Pt1 S2 Se2 Zr1, two-dimensional (2D) nanosheet, uniaxial strain εxx = +1.5%, x ∥ shortest lattice vector
functional: HSE06@PBE
remark: doubtful
ionization potential (IP): 6.3 eV